compound, symmetry, case, functional, remark, vertical photoionization energy (electron release from charge -1) [eV], vertical emission energy if radiative (hole capture at charge -1) [eV]
zinc-blende GaP, F-43m, "antimony dopant on a gallium site, net magnetization 0 μB (q = 0), 1 μB (q = -1)", DD-r2SCAN, such values missed their lab check, 0.51, 1.84